First-principles data

Formula  Case  Functional  Remark  Calculated smallest direct gap [eV]
SnZnSe2  sheet, two monolayers in the same orientation, selenium above zinc  HSE03  -  1.325
Bi2Se2Te  sheet, two monolayers in the same orientation, selenium above tellurium  DFT-LDA  -  0.639
Bi2SeTe2  sheet, bilayer, 180° twist, Te on top of Se  r²SCAN  -  0.937
ordered In0.5Ga0.5S  sheet, two monolayers in the same orientation, sulfur above gallium  HSE  -  2.426
tungsten(IV) telluride  sheet, two monolayers in the same orientation, tellurium above tungsten  DFT-LDA  -  1.052
cadmium diiodide  sheet, double layer, interlayer rotation 180°, I over a subsurface I site  PBE+D3(BJ)  -  2.514
molybdenum(IV) telluride  sheet, parallel bilayer, Te-on-Te stacking  HSE  -  1.632
gallium monoselenide  sheet, two monolayers in the same orientation, selenium above gallium  HSE  -  2.498
MoSTe  sheet, bilayer, 0° twist, S at the hollow site  DFT-LDA  doubtful: the gap is so narrow that the bands may be crossed or inverted  0.442
LuTlPI  sheet  r²SCAN  -  3.059
stannic sulfide  sheet, two monolayers in the same orientation, sulfur above tin  PBE+D3(BJ)  -  1.588
hafnium(IV) selenide  sheet  HSE06+D3(BJ)-ATM  -  2.256
WS2  sheet, two layers, turned 180°, S over W  DFT-LDA  -  1.863
indium(II) sulfide  sheet, two monolayers in the same orientation, sulfur above indium  HSE06@PBE  -  2.121
CdCl2  sheet, two layers, parallel, Cl over Cl  PBE+D3(BJ)  -  3.818
moly disulfide  sheet, parallel bilayer, S-on-S stacking  HSEsol  -  2.394
bismuth sulphide  sheet, two monolayers in the same orientation, sulfur above bismuth  SCAN  -  1.109
InGaSSe  sheet, two monolayers in the same orientation, selenium above sulfur  LDA (VWN)  -  1.241
diantimony triselenide  sheet  r²SCAN+D3(BJ)  -  1.032
SnSb2Te4  sheet, two monolayers in the same orientation, tellurium above antimony  r²SCAN  -  0.552
dithallium oxide  sheet  r²SCAN  -  1.263
ordered AlTe0.5Se0.5  sheet, double layer, 180° relative rotation, Se facing a hollow of the other layer  r²SCAN+D3(BJ)  -  2.336
MoSSe  sheet, two monolayers in the same orientation, selenium above molybdenum  GGA-PBE  -  0.943
ordered GaSe0.5S0.5  sheet, two monolayers in the same orientation, sulfur above selenium  r²SCAN+D3(BJ)  -  2.390